DFT results

At the rev-vdW-DF2 level, RhCu₂Al₃(101) (space group P4/mmm) (slab thickness = 11.4 Å) (remark: doubtful: it includes the strain energy of another functional's geometry) shows a surface formation energy of 1.68 J/m^2.
According to vdW-DF3-opt1, Ti₃MoRh₂(110) (space group P4/mmm) (slab thickness = 4.4 Å) has a work function φ of 4.53 eV.
According to r²SCAN, the (101) surface of BaYCo4P4 (space group P4/mmm) (7.0 Å film) has a calculated E_gap of 0.00 eV.
At the WC level, La₂ScInO₆ (space group P2₁/c) shows a calculated largest eigenvalue gap in the neighborhood of the Fermi level of 3.621 eV and a calculated energy separation between the highest filled and lowest empty states of 3.621 eV.
At the HSE level, an arsenic-for-selenium substitution (next to 2 Bi, 3 In and 1 La) in LaIn₂BiSe₄ (space group P2/m) (1 out of 16) (remark: doubtful: it includes the strain energy of another functional's geometry) shows a substitutional energy of 1.41 eV.
At the GGA-PBEsol level, the (100) surface of MgTl2SiSe4 (space group I-42m) (4.0 Å film) shows a calculated min. direct gap of 1.093 eV.
At the HSE level, a neutral carbon vacancy defect (next to 6 Ti) in HfNbTi₃C₅ (space group I4mm) (relative to the pure elements, supercell of 50 atoms) (remark: doubtful: it includes the strain energy of another functional's geometry) shows a formation enthalpy of 0.81 eV.
At the r²SCAN level, PtBiSe(001) (space group P2₁3) (slab thickness = 9.7 Å) shows a surface formation energy of 0.48 J/m^2.
At the GGA-PBEsol level, La4Hf3O12 (space group R-3) shows an atomic volume of 13.3 Å^3/atom.
At the OFR2 level, Y₅InAl₂ (space group Fmmm) shows a N(E) within ~0.4 eV of EF of 1.037 states/eV per atom.
At the mBEEF level, Rb₂MgCl₂I₂(100) (space group I4/mmm) (slab thickness = 10.2 Å) shows an IP of 5.92 eV.
According to TM, MgNiSi(010) (space group Pnma) (slab thickness = 9.9 Å) has a calculated E_gap of 0.00 eV.